Compound & Symmetry & System & Functional & Strain energy [meV per atom] & Uniaxial tensile stress (negative in compression) [GPa] \\
\hline
orthorhombic ordered Ge$_{0.5}$Si$_{0.5}$O$_{2}$ & Cmmm & -1% uniaxial strain along [100] & revPBE+D3(BJ) & 1.357 & -5.066 \\
zinc-blende InSb & F-43m & +2% uniaxial strain along [001] & revTPSS & 1.317 & 0.747 \\